Computed values

Within RPBE//rev-vdW-DF2, the surface reaction SiBr3CH3_ads → SiBr3_ads + CH3_ads on tetragonal MoSi2(112), Si termination (remark: not checked against measurements) is found to have a ΔrE for separately adsorbed species of -1.06 eV.
a near-interface Si dangling bond with three C neighbours at nitrided SiO2 on the (0001) and (000-1) faces of 4H-SiC (0.7 Å into the 4H-SiC from interface 1, the Si face, (0001), of 4H-SiC against nitrided SiO2, total charge 0, reaction: Si-H → bare Si + H on a nearby anion) was studied in r2SCAN + harmonic transition-state theory (remark: one path at one site in one model; only H's modes are counted; no tunnelling; the same calculation in HSE06 missed its lab check), where its hydrogen/deuterium rate ratio of the forward reaction at 125 °C equals 0.8, its hydrogen/deuterium rate ratio of the forward reaction at 400 °C equals 1.0, its hydrogen/deuterium rate ratio of the back reaction at 125 °C equals 1.3 and its hydrogen/deuterium rate ratio of the back reaction at 400 °C equals 1.3.